Compound	Space group	Case	Method	Result
C₁₀H₆Cl₂N₂S₂	P1̄	-	HSE06+D3	computed band gap 3.47 eV
TaRe2S2Se4	P3m1	-	LDA	density of states within about 0.2 eV of the Fermi level 0.883 states/eV per atom
Pd2CuAuZn	Cmcm	-	PBEsol	volume 14.1 Å³ per atom
AgIn₂Sb	Amm2	in the In₂AuSb lattice	r2SCAN	mean Fermi velocity 8.951 10⁵ m/s